Computed values

CdHgZnTe3 in Imm2
functional: PET-OMat-S (machine-learned potential)
shear modulus (Hill average): 15.58 GPa
Young's modulus (Hill average): 40.87 GPa

CrCoTe2 in P-3m1
functional: SevenNet-l3i5 (machine-learned potential)
shear modulus (Hill average): 31.11 GPa
Young's modulus (Hill average): 82.99 GPa
elastic constant C11: 118.6 GPa
elastic constant C12: 59.87 GPa
elastic constant C13: 64.20 GPa
elastic constant C33: 137.0 GPa

B1 MgS
functional: PBEsol
shear modulus (Hill average): 54.97 GPa
Young's modulus (Hill average): 133.8 GPa
elastic constant C11: 153.6 GPa
elastic constant C12: 41.36 GPa
elastic constant C44: 54.23 GPa

KBiF4 in R-3m
functional: SevenNet-l3i5 (machine-learned potential)
shear modulus (Hill average): 20.64 GPa
Young's modulus (Hill average): 53.17 GPa
elastic constant C11: 80.40 GPa
elastic constant C12: 40.82 GPa
elastic constant C13: 21.06 GPa
elastic constant C33: 59.74 GPa

ordered AgIn0.5Ga0.5O2 in P2/m
functional: r2SCAN+D4
shear modulus (Hill average): 38.57 GPa
Young's modulus (Hill average): 106.2 GPa
Poisson's ratio (Hill average): 0.377
longitudinal speed of sound in a polycrystal: 5.185 km/s
transverse speed of sound in a polycrystal: 2.302 km/s

MoGeSi in P4/mmm
functional: SevenNet-l3i5 (machine-learned potential)
shear modulus (Hill average): 75.71 GPa
Young's modulus (Hill average): 201.9 GPa
elastic constant C11: 262.6 GPa
elastic constant C12: 208.4 GPa
elastic constant C13: 108.4 GPa
elastic constant C33: 452.6 GPa

K4SnO4 in P-43m
functional: PBEsol
shear modulus (Hill average): 3.01 GPa
Young's modulus (Hill average): 8.77 GPa
elastic constant C11: 45.11 GPa
elastic constant C12: 26.76 GPa
elastic constant C44: 1.10 GPa

Heusler ZrCu2Al in Fm-3m
functional: MACE-MPA-0 (machine-learned potential)
shear modulus (Hill average): 58.80 GPa
Young's modulus (Hill average): 154.0 GPa
elastic constant C11: 185.5 GPa
elastic constant C12: 109.0 GPa
elastic constant C44: 78.48 GPa
Poisson's ratio (Hill average): 0.309

CsRbTeI6 in F-43m
functional: PET-OMat-S (machine-learned potential)
shear modulus (Hill average): 4.44 GPa
Young's modulus (Hill average): 11.04 GPa
elastic constant C11: 11.82 GPa
elastic constant C12: 4.82 GPa
elastic constant C44: 5.21 GPa

TiMoCoAl in Pmmm
functional: PET-OMat-S (machine-learned potential)
shear modulus (Hill average): 57.42 GPa
Young's modulus (Hill average): 154.2 GPa
Poisson's ratio (Hill average): 0.342
longitudinal speed of sound in a polycrystal: 5.942 km/s
transverse speed of sound in a polycrystal: 2.909 km/s
elastic Debye temperature: 403.1 K

diamond-cubic Ge in Fd-3m
functional: LDA
shear modulus (Hill average): 48.54 GPa
Young's modulus (Hill average): 118.7 GPa
elastic constant C11: 119.1 GPa
elastic constant C12: 47.39 GPa
elastic constant C44: 59.43 GPa
Poisson's ratio (Hill average): 0.223
measured: shear modulus 53 GPa, Young's modulus 132 GPa, C11 129 GPa (diamond), C12 48.3 GPa (single crystal, 298 K, adiabatic), C44 67 GPa (diamond, single crystal), Poisson's ratio 0.278 (cubic)

ZnTe in R3m
functional: LDA
shear modulus (Hill average): 26.91 GPa
Young's modulus (Hill average): 69.65 GPa
energy relative to the wurtzite structure: -5.13 meV/atom
Poisson's ratio (Hill average): 0.294
longitudinal speed of sound in a polycrystal: 3.921 km/s
transverse speed of sound in a polycrystal: 2.117 km/s
measured: ZnTe (F-43m): shear modulus 23.5 GPa, Young's modulus 61.3 GPa (bulk sample, nanoindentation), Poisson's ratio 0.3, longitudinal speed of sound 3.8 km/s (298 K)